Crystal; Symmetry; Method; Electron band mass [m_0]
Ba2CdO3; Immm; SCAN+rVV10; 0.38